DFT results

DFT (PBEsol) gives the (010) surface of orthorhombic InS (space group Pnnm) (5.3 Å film) a mean distance to the nearest neighbour of 2.640 Å, a distance between the film's outermost nuclei of 2.855 Å and a shortest distance between two atoms of 2.640 Å.